DFT results

Q: What does PBEsol + Landauer transport give for Sc at the Σ5 (310)[001] symmetric tilt grain boundary of Cu (fcc) (on Cu sites, solute coverage 1.24 atoms/nm²) (remark: the same calculation in r2SCAN missed its lab check on pure metals' clean boundaries; may not be converged)?
A: The segregation-induced change in GB specific resistance is 0.073 fΩ m², the area-specific resistance is 0.224 fΩ m², the ⟨R⟩, average electron reflection probability is 20.5 % and the area-normalized Landauer conductance is 0.9130 ×10¹⁵ S/m².

Q: What does PBEsol + Landauer transport give for the N-doped Σ9 (221)[1-10] symmetric tilt grain boundary in bcc Mo (interstitial solute, areal density 3.36 nm⁻²) (remark: the same calculation in r2SCAN missed its lab check on pure metals' clean boundaries; may not be converged)?
A: The segregation-induced change in GB specific resistance is 0.224 fΩ m², the area-specific resistance is 1.07 fΩ m², the ⟨R⟩, average electron reflection probability is 57.0 % and the area-normalized Landauer conductance is 0.5323 ×10¹⁵ S/m².

Q: What does LAK + Landauer transport give for Cl substituting for Mo at the (112)[1-10] symmetric tilt grain boundary in C11b MoSi2 (2.44 solute atoms per nm²) (remark: the same calculation in r2SCAN missed its lab check on pure metals' clean boundaries; may not be converged; sensitive to the cell, as the crystal has few channels)?
A: The segregation-induced change in GB specific resistance is -1.8 fΩ m², the area-specific resistance is 14.6 fΩ m², the ⟨R⟩, average electron reflection probability is 63.0 % and the area-normalized Landauer conductance is 0.04307 ×10¹⁵ S/m².

Task: estimate the PBEsol + Landauer transport result for silicon substituted on the Cu sublattice at the symmetric (101)[010] tilt grain boundary in θ-CuAl2 (GB solute coverage = 4.34 atoms nm⁻²) (remark: the same calculation in r2SCAN missed its lab check on pure metals' clean boundaries; a lower structure of the clean boundary exists; the solute hardly binds there; the solute's site lies off the boundary plane; may not be converged).
Answer: segregation-induced change in GB specific resistance 0.181 fΩ m², area-specific resistance 0.818 fΩ m², ⟨R⟩, average electron reflection probability 45.3 % and area-normalized Landauer conductance 0.5534 ×10¹⁵ S/m²

Q: What does PBEsol + Landauer transport give for Mn_Al at the Σ5(310)[001] STGB in NiAl (CsCl structure) (GB solute coverage = 3.86 atoms nm⁻²) (remark: the same calculation in r2SCAN missed its lab check on pure metals' clean boundaries; what a magnetic solute adds depends strongly on the functional; may not be converged)?
A: The segregation-induced change in GB specific resistance is 0.111 fΩ m², the area-specific resistance is 0.667 fΩ m², the ⟨R⟩, average electron reflection probability is 40.2 % and the area-normalized Landauer conductance is 0.6023 ×10¹⁵ S/m².

Q: What does PBEsol + Landauer transport give for Cl substituting for Si at the (113) twin boundary in C54 TiSi2 (2.79 solutes/nm², a < b < c setting) (remark: the same calculation in r2SCAN missed its lab check on pure metals' clean boundaries; may not be converged)?
A: The segregation-induced change in GB specific resistance is 0.72 fΩ m², the area-specific resistance is 2.37 fΩ m², the ⟨R⟩, average electron reflection probability is 58.8 % and the area-normalized Landauer conductance is 0.2474 ×10¹⁵ S/m².

Task: estimate the PBEsol + Landauer transport result for B guest atoms at the symmetric (10-13)[1-210] tilt boundary of hcp Ru (interstitial solute, areal density 4.5 nm⁻²) (remark: the same calculation in r2SCAN missed its lab check on pure metals' clean boundaries; may not be converged).
Answer: segregation-induced change in GB specific resistance 0.047 fΩ m², area-specific resistance 0.367 fΩ m², ⟨R⟩, average electron reflection probability 39.1 % and area-normalized Landauer conductance 1.064 ×10¹⁵ S/m²

Q: What does PBEsol + Landauer transport give for N solute at the 52.2° asymmetric (3 -4 0)/(2 -11 10) boundary, Σ75, in FCC Ir (lowest-energy solute arrangement identified, 3.61 per nm²) (remark: the same calculation in r2SCAN missed its lab check on pure metals' clean boundaries; the solute changed the boundary's structure)?
A: The segregation-induced change in GB specific resistance is 0.129 fΩ m², the area-specific resistance is 0.702 fΩ m², the mean reflection coefficient for electrons arriving from the (3 -4 0) grain is 59.2 %, the mean reflection coefficient for electrons arriving from the (2 -11 10) grain is 58.6 % and the area-normalized Landauer conductance is 0.8398 ×10¹⁵ S/m².

Task: estimate the PBEsol + Landauer transport result for Cu substituting for Al at the Σ3 (112)[1-10] symmetric tilt grain boundary in CsCl-type RuAl (1.15 solute atoms per nm²) (remark: the same calculation in r2SCAN missed its lab check on pure metals' clean boundaries; a lower, rearranged form isn't counted; may not be converged).
Answer: segregation-induced change in GB specific resistance 0.063 fΩ m², area-specific resistance 0.685 fΩ m², ⟨R⟩, average electron reflection probability 48.3 % and area-normalized Landauer conductance 0.7051 ×10¹⁵ S/m²

Q: What does r2SCAN + Landauer transport give for interstitial F solute at the (011) twin interface in NiSi with the MnP structure (GB solute coverage = 3.01 atoms nm⁻²) (remark: this method missed its lab check on pure metals' clean boundaries; may not be converged)?
A: The segregation-induced change in GB specific resistance is 1.14 fΩ m², the area-specific resistance is 2.98 fΩ m², the ⟨R⟩, average electron reflection probability is 62.7 % and the area-normalized Landauer conductance is 0.2102 ×10¹⁵ S/m².

Task: estimate the LAK + Landauer transport result for Cl segregated to the Σ11 (113)[1-10] symmetric tilt GB in face-centred cubic Rh (on Rh sites, solute coverage 8.35 atoms/nm²) (remark: the same calculation in r2SCAN missed its lab check on pure metals' clean boundaries).
Answer: segregation-induced change in GB specific resistance 0.382 fΩ m², area-specific resistance 0.568 fΩ m², ⟨R⟩, average electron reflection probability 57.5 % and area-normalized Landauer conductance 1.012 ×10¹⁵ S/m²

Task: estimate the PBEsol + Landauer transport result for Cu substituting for Si at the Σ5 (310)[001] symmetric tilt grain boundary in fluorite CoSi2 (1.12 solute atoms per nm²) (remark: the same calculation in r2SCAN missed its lab check on pure metals' clean boundaries; a lower structure may exist; may not be converged).
Answer: segregation-induced change in GB specific resistance 0.080 fΩ m², area-specific resistance 2.31 fΩ m², ⟨R⟩, average electron reflection probability 65.1 % and area-normalized Landauer conductance 0.2818 ×10¹⁵ S/m²